crystal	space group	system	method	remark	result
Mn₂IrRh₂PtAlGa	I2₁2₁2₁, no. 24	-	HSE06	doubtful: it includes the strain energy of another functional's geometry	ΔEf -0.88 eV atom⁻¹
Y₃ZnN	Cmcm, no. 63	(100)-oriented surface, 3.5 Å film	SevenNet-0 (machine-learned potential)	-	γ_surf 0.87 J/m^2